Computed values

Ta4N5 [I4/m], (001) surface, 8.5 Å film by PBEsol -> workfunction 3.11 eV
MoSeTe [No. 51] by LDA -> hole conductivity effective mass (directional harmonic mean) 1.358 mₑ
Ga3AsSb2 [No. 119], Sb_Ga× center (next to 4 Sb), 30-site supercell, all Δμ = 0 relative to the elemental phases by PET-OMAD-S (machine-learned potential) -> formation energy E_f 1.38 eV
Cr4SO3Br4, 2D sheet by PBEsol (remark: doubtful) -> electron affinity 5.10 eV
C40 TaSi2 [No. 180], (0001) face, film thickness 13.2 Å by PBE -> average nearest-neighbor distance 2.590 Å, z_max − z_min of the slab's atomic positions 11.19 Å, shortest interatomic contact 2.538 Å
MnS [No. 166] by r²SCAN+rVV10 -> largest local spin magnetic moment μ_spin 4.268 μB [expt.: MnS (α, Fm-3m): ordered moment = 5 μB (for Mn, low temperature, neutron diffraction)]
NbMoN2 [Pmm2] by PBEsol -> a 2.834 Å, cell parameter along the b axis 2.888 Å, unit-cell edge length c 5.006 Å
WCrSi4 [No. 65], (100) face, film thickness 9.0 Å by PET-OMat-S (machine-learned potential) -> γ_surf 1.90 J m⁻²
In2SSe2 [No. 8], 2D sheet, 1-layer-thick film by PET-OMAD-S+D3(BJ) (machine-learned potential) -> heat of formation -0.44 eV/atom
Ni3Fe, (111)-oriented slab, t ≈ 8 Å, outermost Ni atoms replaced with Pt by PBEsol -> computed bandgap energy 0.00 eV
PdSe [P63/mmc], (11-20) surface, 5.7 Å film by r²SCAN -> workfunction 5.03 eV
PtCdPb [No. 129] by PBE -> K0 72 GPa